First-principles data

monoclinic ordered Ge0.2Si0.8 (Cm, monoclinic) by DFT-PBE → crystallographic density Dx 2.925 g/cm^3, nearest-neighbor distance averaged over all atoms 2.376 angstrom, lattice parameter a 12.94 angstrom, b-axis lattice constant 3.903 angstrom, unit cell dimension c 9.557 angstrom, β (conventional cell) 119.5 degrees
WMoS2Se2 (Cm) by rVV10 (remark: doubtful) → effective mass of electrons 0.58 m_e